First-principles data

monoclinic Au$_{6}$AlSe$_{2}$ (space group C2, no. 5) | r2SCAN | magnetization M: 0.00 Bohr magnetons per atom
KN16O8Ti20 (space group P-3m1, No. 164) | r2SCAN | magnetization M: 0.00 Bohr magnetons per atom
orthorhombic InGaTe$_{2}$ (space group Pbca, no. 61) | r2SCAN | magnetization M: 0.00 Bohr magnetons per atom
YCrO4 (space group I41/amd) | HSE06 | magnetization M: 0.00 Bohr magnetons per atom
rhombohedral sulfur trioxide trimer (S$_{3}$O$_{9}$) (space group R3m, no. 160) | r2SCAN | magnetization M: 0.00 Bohr magnetons per atom
Nd4Ni4In (space group Immm) | r2SCAN (remark: 4f moments left out) | magnetization M: 0.00 Bohr magnetons per atom
orthorhombic BaYAgTe$_{3}$ (space group Cmcm, no. 63) | r2SCAN+rVV10 | magnetization M: 0.00 Bohr magnetons per atom
triclinic MgNiGa$_{2}$(BO$_{3}$)$_{4}$ (space group P$\bar{1}$, no. 2) | r2SCAN | magnetization M: 0.00 Bohr magnetons per atom
monoclinic CoCu$_{4}$Ge (space group P2$_{1}$/m, no. 11) | r2SCAN | magnetization M: 0.00 Bohr magnetons per atom
tetragonal NaBa$_{2}$AgTe$_{2}$F$_{2}$ (space group P$\bar{4}$m2, no. 115) | HSE06 | magnetization M: 0.00 Bohr magnetons per atom
triclinic Ba$_{6}$Mn$_{5}$Cr$_{2}$O$_{3}$(PO$_{4}$)(P$_{2}$O$_{7}$)$_{5}$ (space group P1, no. 1) | r2SCAN+U (remark: the magnetic order is undecided) | magnetization M: 0.00 Bohr magnetons per atom
orthorhombic SrV$_{10}$O$_{15}$ (space group Cmce, no. 64) | r2SCAN+U (remark: the magnetic order is undecided) | magnetization M: 0.00 Bohr magnetons per atom
Ba2CdS2F2 (space group P42/nmc) | r2SCAN | magnetization M: 0.00 Bohr magnetons per atom
cubic HfNb$_{3}$C$_{3}$ (space group I4$_{1}$32, no. 214) | r2SCAN | magnetization M: 0.00 Bohr magnetons per atom
monoclinic CuBe$_{2}$AlS$_{4}$ (space group Pc, no. 7) | r2SCAN | magnetization M: 0.00 Bohr magnetons per atom
tetragonal Sr$_{3}$Ga$_{2}$O$_{6}$ (space group I4/mmm, no. 139) | HSE06 | magnetization M: 0.00 Bohr magnetons per atom